Calculated properties

orthorhombic Sr$_{2}$Ca$_{2}$YbC$_{3}$P$_{2}$ (Pnma)
functional: DFT-r2SCAN
magnetic moment: 0.00 Bohr magnetons per atom

monoclinic Ag$_{2}$ZnSiO$_{4}$ (Pc)
functional: r²SCAN+rVV10
magnetic moment: 0.00 Bohr magnetons per atom

tetragonal Mg$_{2}$ZnBeTe$_{4}$ (I$\bar{4}$)
functional: r²SCAN+rVV10
shear elastic modulus: 20 GPa
E: 53 GPa

orthorhombic CsAlTiO$_{4}$ (Pna2$_{1}$)
functional: DFT-r2SCAN
V/N: 18.3 A^3/atom

RbTa2S4 (Pmmn)
functional: DFT-r2SCAN
bulk modulus K: 55 GPa

tetragonal TiMn$_{2}$Co$_{4}$Sb$_{3}$ (P4$_{2}$/nmc), neutral Co-site vacancy, Co-rich
functional: DFT-r2SCAN
defect formation energy: 0.23 eV

Cs2TcO3F3 (P63mc)
functional: r²SCAN+rVV10
density ρ: 4.67 g/cm^3
energy relative to the most stable decomposition products: -75 meV/atom
cohesive energy E$_{c}$: 4.55 eV/atom

hexagonal SnNb$_{3}$O$_{6}$ (P6$_{3}$), neutral O-site vacancy
functional: DFT-r2SCAN
change in net magnetic moment per vacancy: 0.87 μ_B

(101) tetragonal CaPbTe$_{2}$ surface (I4$_{1}$/amd)
functional: r²SCAN+rVV10
surface energy γ: 0.51 J/m²

Ta4Ni25 (I-43m)
functional: DFT-r2SCAN
remark: the magnetic order is undecided
maximum atomic magnetic moment μ$_{max}$: 0.41 μ_B
μ$_{0M}$: 0.22 T
absolute spin polarisation at the Fermi level: 39 %
FM stabilisation energy against the most favourable competing order: 0.0 meV per magnetic atom

tetragonal NaSr$_{2}$Ti$_{3}$ON$_{5}$ (P4/nmm)
functional: DFT-r2SCAN
weighted surface energy of the Wulff shape: 0.87 J/m²
fraction of the Wulff shape covered by the predominant {hkl} family: 52 %
equilibrium crystal shape (ECS) flatness: 2.26
elongation of the Wulff polyhedron: 1
degree of sphericity of the equilibrium crystal habit: 0.81
formation energy E$_{f}$ of 5 nm NPs: -1.646 eV/atom

(110) cubic ordered RhIn$_{0.5}$Ga$_{0.5}$ surface (Fm$\bar{3}$m)
functional: DFT-r2SCAN
surface energy γ: 1.14 J/m²